When MgTiIrIn (#216) is calculated with PBEsol, the a-axis length is 6.387 angstrom, the volumetric mass density is 9.666 g/cm^3 and the average nearest-neighbor distance is 2.766 angstrom. When RbK2ReO4 (#82) is calculated with r2SCAN, the a-axis length is 6.284 angstrom, the c-axis lattice parameter is 7.837 angstrom, the volumetric mass density is 4.441 g/cm^3, the average nearest-neighbor distance is 2.163 angstrom, the smallest first-neighbour distance of potassium is 2.678 angstrom and the maximum first-shell K–neighbour separation r_max is 2.702 angstrom.